r2SCAN with HSE06 band edges gives platinum at an interstitial site (Ptᵢ) in B1 MgO (remark: a lower state may be missing; spin-orbit coupling matters here, and is left out; less sure for a partly filled d or f shell; an unsure finite-size correction; the host's gap may be too narrow) a transition level above valence band (+2/+1) of 2.46 eV and a transition level below conduction band (+2/+1) of 4.08 eV.
r2SCAN+rVV10 gives Cl/arsenene (adatom on a free-standing β-phase monolayer) (remark: such values missed their lab check) a transition level above valence band (+1/0) of 0.45 eV, a transition level below conduction band (+1/0) of 1.47 eV, a transition level relative to the vacuum level (+1/0) of -5.22 eV, a transition level above valence band (0/-1) of 1.00 eV, a transition level below conduction band (0/-1) of 0.92 eV and a transition level relative to the vacuum level (0/-1) of -4.67 eV.